First-principles data

Task: estimate the HSE06 ΔSCF on r2SCAN+rVV10 geometries result for a surface Al atom (bonded to 3 O, and to I of the adsorbate; 0.4 Å above the adsorbate-free surface's top heavy atom; one of 3 alike) beside intact adsorbed HfI4 on bare (0001) surface of α-Al₂O₃ (coverage 0.73 per nm²) (remark: its lab check passed, but had no case like this; at best metastable, as a reacted form is lower).
Answer: core-level Al 2p3/2 binding-energy shift (relative to the substrate's own line) 0.24 eV